formula, case, theory, remark, result
amorphous SiO2 with 4.1 OH per nm², "reaction [C2H3O2]* + HfCp2Me2 → Me* + [C2H3O2]Hf(C5H5)2Me (HfCp2Me2 = bis(cyclopentadienyl)dimethylhafnium) at a full inhibitor layer of acetic acid (bound by AcOH + OH* → C2H3O2* + H2O; 3.4 per nm²), less one molecule per cell,, 1.45 nm² cell", rev-vdW-DF2//r2SCAN+rVV10, not checked against measurements; one patch of a glass that a learned potential made; the slab has a lower form, E(adsorbed products) − E(separated reactants) -1.91 eV; net reaction energy with reactants and products at infinite separation -0.91 eV
amorphous InGaZnO4 (cooled at 270 K/ps), "O atom (bonded to 2 In, 1 Ga and 1 Zn at 2.02 to 2.15 Å), defect-free, quenched sample 3", HSE06 on r2SCAN geometries, such values missed their lab check; a learned potential made the glass, ¹⁷O NMR quadrupolar coupling parameter C_Q -3.10 MHz